NH₂-terminated α-cristobalite SiO₂(101) at 4.9 NH₂ nm⁻², etch step (*O)3Si(NH2) + H2O(g) → (*O)3Si(OH) + NH3(g) (H2O replacing NH2), computational cell spanning 1.63 nm² in the surface plane by HSE06-D3(BJ)//r2SCAN+rVV10 with a CCSD(T) cluster correction (remark: not checked against measurements; the surface is metastable, as it has a lower form) => adsorption energy before reaction (negative if bound) -0.50 eV, reaction energy (from the separated reactants to the separated products) -0.35 eV, reaction energy (from the separated reactants to the adsorbed products, before desorption) -0.61 eV